Task: estimate the HISS result for hydrogen interstitial near the heterointerface of an amorphous Al$_{2}$O$_{3}$ film on amorphous InGaZn$_{4}$O$_{7}$ (3.9 Å from interface 2 in a-InGaZn$_{4}$O$_{7}$, bonded to 1 O for q = +1 and to 1 In + 1 Zn for q = -1, E$_{F}$ at the VBM of a-InGaZn$_{4}$O$_{7}$, relative to H$_{2}$ molecules) (remark: one site in one model; its depth differs with its charge; not checked against measurements).
Answer: formation energy, charge state -1 3.89 eV

Task: estimate the RPBE//r2SCAN+rVV10 result for the reaction S(g) → S(surface) on Ru(0001) surface carrying 5.3 adsorbed sulfur atoms per nm², with no termination before adsorption (in-plane supercell area: 0.76 nm2) (remark: r2SCAN+rVV10 missed its lab check).
Answer: integral reaction energy at this coverage, averaged from zero coverage -5.09 eV

Task: estimate the r2SCAN result for Al$_{2}$Au [Fm-3m] (CaF2 prototype, tensile axis ∥ [100], all other σ$_{ij}$ = 0).
Answer: lateral strain in the [010] direction at 1% elongation -0.4 %, lateral strain in the [010] direction at 2.5% elongation -1.0 %, lateral strain in the [010] direction at 5% elongation -1.9 %, lateral strain in the [010] direction at 7.5% elongation -2.8 %, lateral strain in the [010] direction at 10% elongation -3.7 % and lateral strain in the [010] direction at 12.5% elongation -4.4 %

Q: What does r2SCAN+rVV10 give for the Cu(100) surface carrying 11.8 adsorbed nitrogen atoms per nm², with no termination before adsorption (in-plane supercell area: 1.01 nm2) (remark: the slab may be too thin)?
A: The q_Cu from Bader analysis before modification, averaged over surface Cu that will bond to 2 added N is -0.01 e, the post-modification mean Bader charge of surface Cu bound to 2 added N is 0.50 e, the mean Cu–Cu back-bond length before modification, for back bonds that stay intact, surface Cu bonded to 2 of the added N is 2.506 angstrom and the mean d(Cu–Cu) of intact back bonds, post-modification, surface Cu with 2 added N is 2.595 angstrom.

Q: What does transition-state theory on rev-vdW-DF2//r2SCAN+rVV10 give for isopropanol adsorbed on methylated a-SiO$_{2}$ slab modeling SiOCH, bearing 2.8 Si-CH$_{3}$ groups and 1.4 OH groups per nm² (1.45 nm² periodic slab model) (remark: not checked against measurements; one patch of a glass that a learned potential made; the slab may have a lower form)?
A: The E$_{a}$(molecular desorption, 250 °C) in the Arrhenius rate law is 0.68 eV, the lg(k$_{des}$/s⁻¹), molecular desorption, T = 150 °C is 8.9, the lg(k$_{des}$/s⁻¹), molecular desorption, T = 250 °C is 10.5, the lg(k$_{des}$/s⁻¹), molecular desorption, T = 350 °C is 11.5 and the lg(k$_{des}$/s⁻¹), molecular desorption, T = 450 °C is 12.2.

Q: What does PBE0-D3(BJ)//ωB97X-D3(BJ) give for the gas-phase DI channel e⁻ + MoCl$_{3}$I → 2e⁻ + MoCl$_{3}$⁺ + I (remark: not checked against measurements)?
A: The thermodynamic energy threshold E$_{thr}$ at 0 K is 11.17 eV.

Task: estimate the r2SCAN result for an O atom (bonded to 1 In, 1 Ga and 2 Zn; 3.85 Å from the defect) at interstitial H (charge -1; as H on metal; nearest metals In at 2.0 Å, In at 2.1 Å, In at 2.3 Å, Zn at 2.8 Å and Ga at 3.4 Å) in a-In–Ga–Zn–O with cation ratio In:Ga:Zn = 5:1:3 (remark: such values missed their lab check; a learned potential made the glass; usually not the lowest form at this charge).
Answer: C_Q (e²qQ/h) of ¹⁷O 1.95 MHz and electric-field-gradient (EFG) asymmetry η 0.78

Q: What does ωB97X-D3(BJ) give for gaseous WFCl4⁺ (singlet, cation of: tetrachlorofluorotungsten)?
A: The W–F distance is 1.837 angstrom, the shortest central atom–ligand distance d(W–Cl) is 2.185 angstrom, the maximum centre-to-ligand W–Cl distance is 2.215 angstrom, the minimum bond angle θ(Cl–W–Cl) is 92 deg, the max. bond angle Cl-W-Cl is 120 deg and the smallest Cl–W–F bond angle is 88 deg.

Task: estimate the BEEF-vdW on rescaled rev-vdW-DF2 geometries result for Ga_Pt in Pt(111) (site depth 2.3 Å) (remark: the same calculation in rev-vdW-DF2 missed its lab check on pure metals).
Answer: Ga-on-Pt defect formation energy E$_{f}$ (chemical potentials: gas-phase GaH$_{3}$ − 3/2 H$_{2}$ for Ga, elemental solid for Pt) -3.15 eV and ΔE$_{seg}$ (this site minus the equivalent site at 4.6 Å depth) -0.10 eV

Task: estimate the r2SCAN ΔSCF result for Ir substituting for Ga in ZnGaInO$_{4}$ [P2/m] (Ga and Zn ordered in rows, charge +2, atom: O with 1 Ir at 1.84 Å, 2 Zn at 2.08 to 2.09 Å and 1 Ga at 2.39 Å, 1.8 Å from the defect) (remark: such values missed their lab check).
Answer: initial-state contribution to the O 1s core-level shift relative to the same site in the perfect crystal 2.64 eV

Q: What does HSE06 give for ZrO$_{2}$ in the monoclinic P21/c phase, Gd substituting on 12.5% of cation sites and F on 6.25% of anion sites (unstressed, disorder represented by a single Zr$_{28}$Gd$_{4}$O$_{60}$F$_{4}$ quasirandom cell) (remark: not checked against measurements; 4f levels left out)?
A: The computed band gap E$_{g}$ (counting any defect levels) is 5.47 eV.

Q: What does HSE06 give for Mn substituting for Si in zinc-blende Si$_{0.5}$Ge$_{0.5}$ (ordered phase of the alloy, minimum-energy defect configuration at each q) (remark: not checked against measurements)?
A: The formation energy change ΔE$_{form}$ of the defect in charge state 0 for a -1.5% hydrostatic change in cell volume is 54 meV, the formation energy change ΔE$_{form}$ of the defect in charge state 0 for a +1.5% hydrostatic change in cell volume is -56 meV, the ΔE$_{f}$ at -2% biaxial strain in the (001) plane, lowest-energy defect orientation, q = 0 is -120 meV, the ΔE$_{f}$ at +2% biaxial strain in the (001) plane, lowest-energy defect orientation, q = 0 is -193 meV, the ΔE$_{form}$ (-1% strain, uniaxial stress ∥ [110], q = 0, most stable orientation) is -7 meV and the ΔE$_{form}$ (+1% strain, uniaxial stress ∥ [110], q = 0, most stable orientation) is -84 meV.

Q: What does r2SCAN+rVV10 give for H$_{2}$O/C54-TiSi$_{2}$(001), clean surface (molecularly adsorbed at 0.64 per nm²) (remark: the thin slab distorts; the surface is metastable, as it has a lower form)?
A: The surface distortion energy is 0.04 eV, the adsorbate preparation energy is 0.01 eV, the interaction energy between the deformed adsorbate and the deformed surface is -1.08 eV, the nonlocal dispersion component of E$_{ads}$ is -0.12 eV, the adsorption-induced change in zero-point energy is 0.08 eV and the harmonic wavenumber of the highest-frequency adsorbate mode is 3757 1/cm.

Task: estimate the r2SCAN result for a stack of amorphous HfO2 between W(110) electrodes (interface 2) (remark: one small model of the interface; the same calculation in HSE06 failed its lab check).
Answer: n-type Schottky barrier height (metal Fermi level to oxide CBM) 1.14 eV

Task: estimate the r2SCAN+rVV10 result for H2 adsorbed on a full inhibitor layer of (dimethylamino)trimethylsilane (bound by SiMe3(NMe2) → SiC5H14N* + ½ H2; 2.0 per nm²) on bare (110) face of molybdenum (1.54 nm² periodic slab model).
Answer: supercell dipole moment change due to adsorption, positive when the positive end points to the vacuum 0.09 e Å, ΔΦ -0.11 eV, ZPVE contribution to the adsorption energy 0.07 eV and adsorption entropy from harmonic vibrational frequencies at 250 °C and 1 bar -111 J/(mol K)

Q: What does LAK on r2SCAN geometries give for a Zn atom (bonded to 4 O; 3.01 Å from the defect) at interstitial H (charge -1; as a hydroxyl; nearest metals Zn at 2.4 Å, Zn at 2.4 Å, Zn at 2.6 Å, Zn at 2.8 Å and Zn at 2.9 Å) in amorphous indium zinc oxide with an atomic In:Zn ratio of 1:5 (remark: such values missed their lab check; a learned potential made the glass; it may ionize in a larger cell; metals trap two of the electrons, and in HSE06 such forms are almost never as stable as charge +1; includes a lasting rearrangement of the glass)?
A: The ⁶⁷Zn NMR quadrupolar coupling parameter C_Q is 8.8 MHz.

Task: estimate the PBEsol+SOC + Landauer transport result for the nickel-containing Σ = 7 (321)[-111] symmetrical tilt boundary in body-centred cubic W (substitutional (W replaced), solute loading 1.06 atoms per nm²) (remark: the same calculation in r2SCAN missed its lab check on pure metals' clean boundaries; may not be converged).
Answer: added area-specific resistance vs. the undoped boundary 0.11 fΩ m², Sharvin-corrected specific resistance 1.39 fΩ m², ⟨R⟩, average electron reflection probability 51.9 % and Landauer conductance divided by cross-sectional area 0.3738 ×10¹⁵ S/m²

Task: estimate the r2SCAN result for an O atom (bonded to 2 Ga and 1 Zn; 2.94 Å from the defect) at an O vacancy (charge 0; the missing O was bonded to 1 Ga and 3 Zn; nearest metals Zn at 1.5 Å, Ga at 1.5 Å, Zn at 2.0 Å, Zn at 2.3 Å and Zn at 3.4 Å) in a-In–Ga–Zn–O with cation ratio In:Ga:Zn = 1:3:6 (remark: not checked against measurements; a learned potential made the glass; with the core hole its sign may differ).
Answer: O 1s binding energy shift without final-state effects, relative to the O average in the defect-free film 0.10 eV and initial-state ΔBE(O 1s) vs. the same atom without the defect 0.09 eV

Q: What does r2SCAN molecular dynamics give for one impact of a neutral 48 eV Ar atom on graphite(0001) (incident along the normal, on a line that passes 0.70 Å from C at the top and 0.72 Å from C at the top, slab at 0 K, depths below the host's highest atom, negative above it) (remark: one trajectory, not a mean)?
A: The increase in potential energy at t = 34.9 fs is 28.85 eV, the increase in potential energy at t = 70.6 fs is 34.24 eV, the increase in potential energy at t = 102.9 fs is 29.37 eV, the increase in potential energy at t = 113.1 fs is 25.62 eV, the increase in potential energy at t = 122.9 fs is 18.80 eV and the increase in potential energy at t = 141.9 fs is 17.17 eV.

Task: estimate the r2SCAN result for ScRh6P4 [P-6] (r2SCAN structure).
Answer: Fermi velocity averaged over the Fermi surface 2.65 ×10⁵ m/s

Q: What does rev-vdW-DF2 give for CH$_{2}$CC adsorbed on the Si-terminated TaSi$_{2}$(10-12) surface?
A: The sum of net atomic Bader charges over the adsorbate is -2.62 e, the work function change upon adsorption at one adsorbate per 1.53 nm² is -0.19 eV and the highest adsorbate normal-mode frequency (harmonic approximation) is 3004 1/cm.

Q: What does rev-vdW-DF2 give for Rh(acac)3 adsorbed on Rh(111) (acac: acetylacetonate)?
A: The change in zero-point vibrational energy (ZPVE) upon adsorption is -0.1 eV, the sum of net atomic Bader charges over the adsorbate is -0.72 e, the work function change upon adsorption at one adsorbate per 1.57 nm² is -1.50 eV and the highest adsorbate normal-mode frequency (harmonic approximation) is 3113 1/cm.

Task: estimate the HISS result for a Hf vacancy in ferroelectric orthorhombic HfO$_{2}$ (total magnetization (μB): 1 for q = -3, 0 for q = -4, metastable minimum for q = -4) (remark: one charge is never the lowest (negative U); such barriers missed their lab check, and real ones can be far lower).
Answer: classical electron capture barrier at charge -3 from the configuration coordinate diagram 1.22 eV, electron capture barrier from Marcus theory (initial charge state -3) 1.05 eV and nonradiative hole capture barrier in the Marcus approximation, charge state -4 before capture 0.09 eV

Q: What does r2SCAN give for B on In's site in zinc-blende InP [F-43m] (in its lowest form at each charge)?
A: The isotropic elastic dipole in charge state 0 (positive for lattice expansion) is -15.9 eV.